Calculations on the band of the O-H stretch of weakly hydrogen-bonded OH bonded to Si (one mode per cell) at the reacting site before the step Si-O-H* + HfCl4 → Si-O-HfCl3* + HCl (earlier: SiCl4 binds at O-H and loses Cl as HCl, then H2O replaces the grafted group's Cl with OH, releasing HCl (three times)) on Q³ α-cristobalite SiO2(101) surface (4.9 SiOH nm⁻²) (lateral cell size 1.6 nm²) with r2SCAN+rVV10 (remark: such values missed their lab check in r2SCAN+rVV10; rough for a hydrogen-bonded group) yield an anharmonic frequency (Morse estimate) of 3565 cm^-1.
With r2SCAN+rVV10, we obtain for the band of the N-H stretch of hydrogen-bonded NH bonded to two Si (one mode per cell) at the reacting site after the step N-H* + Si(nPr)(OMe)3 → N-Si(nPr)(OMe)2* + MeOH on β-Si3N4(0001) with 6.0 NH2 and 6.0 NH per nm² (1.5 nm² cell) (remark: such values missed their lab check in r2SCAN+rVV10; the product may have lower forms; rough for a hydrogen-bonded group) an anharmonic frequency (Morse estimate) of 3090 cm^-1.
Calculations on the band of the symmetric N-H stretch of weakly hydrogen-bonded NH2 bonded to Hf (one mode per cell) at the reacting site before the step N-H* + N-Hf(NH2)3* → (N)2Hf(NH2)2* + NH3 (earlier: HfCl4 binds at N-H and loses Cl as HCl, then NH3 replaces the grafted group's Cl with NH2, releasing HCl (three times)) on AlN(10-10) with 1 ML NH2 atop surface Al and 1 ML H atop surface N (one per site) (lateral cell size 0.9 nm²) with r2SCAN+rVV10 (remark: rough for a hydrogen-bonded group) yield an anharmonic frequency (Morse estimate) of 3287 cm^-1.
With r2SCAN+rVV10, we obtain for the band of the O-H stretch of hydrogen-bonded OH bonded to two Hf (the lower in wavenumber of 2 such; one mode per cell) at the reacting site after the step O-H* + MoO2Cl2 → O-MoO2Cl* + HCl on hydroxylated monoclinic HfO2(001), with 7.6 bridging OH per nm² (1.1 nm² cell) (remark: such values missed their lab check in r2SCAN+rVV10; the product may have lower forms; rough for a hydrogen-bonded group) an anharmonic frequency (Morse estimate) of 2706 cm^-1.